Computed values

Formula, Case, Theory, Remark, Result
Ni adsorbed on free-standing single-layer 2H-WSe2 with 2% biaxial compressive strain, -, HSE06, -, charge state with the lowest formation energy at midgap EF 0.00 e; most positive stable charge state 1 e; minimum stable defect charge q_min 0.00 e
Al_Ge in free-standing puckered monolayer GeS, -, dielectric-dependent range-separated hybrid r²SCAN, -, charge state with the lowest formation energy at midgap EF 0.00 e; most positive stable charge state 1 e; minimum stable defect charge q_min -1 e
Sc_S point defect in suspended monolayer 2H-MoS2, -, rev-vdW-DF2, -, charge state with the lowest formation energy at midgap EF 0.00 e
zinc-blende GeSi, "K_Ge, with the pure elements as reservoirs", HSE06, not converged with the cell's size; not checked against measurements, ground-state defect charge for EF − EV = Eg/2 0.00 e; formation energy at the VBM for charge state +1 4.92 eV; formation energy at the VBM for charge state 0 4.93 eV